{"compound": "amorphous-phase InGaZnO4", "system": "In atom (neighbours O at 2.06, 2.07, 2.16, 2.22 and 2.25 Å; nearest metal In at 3.15 Å; 4.41 Å from the defect) at an O vacancy (charge +1; the missing O was bonded to 1 In, 1 Ga and 1 Zn; nearest metals Ga at 1.7 Å, Zn at 2.1 Å, In at 2.2 Å, Zn at 2.8 Å and Zn at 3.0 Å)", "method": "r2SCAN", "remark": "a learned potential made the glass; this form is never the stable one in HSE06", "s-orbital spin population in the atom's PAW sphere [electrons]": 0.002, "p spin population ρp inside the atom's PAW sphere [electrons]": 0.001, "d-orbital spin population in the atom's PAW sphere [electrons]": 0.001}